Simulation summary

monoclinic HfO2(-111) fluorinated to 18.3 F atoms/nm², Cl atom (bonded to Mo; one of 4 alike) of intact adsorbed MoOCl4, adsorbed at an areal density of 0.76/nm²
functional: r2SCAN+rVV10
remark: the surface is metastable, as it has a lower form
bond length d(Cl-Mo): 2.30 angstrom
vertical offset Δz from the highest non-H atom of the pre-adsorption surface: 1.9 angstrom

amorphous In-Ga oxide (In:Ga = 1:1), O atom (bonded to 1 In and 2 Ga at 1.89 to 2.17 Å), defect-free, quenched sample 8
functional: r²SCAN
remark: such values missed their lab check; a learned potential made the glass; the sign means little, as η is near 1
¹⁷O NMR quadrupolar coupling parameter C_Q: -4.31 MHz
quadrupolar asymmetry: 0.92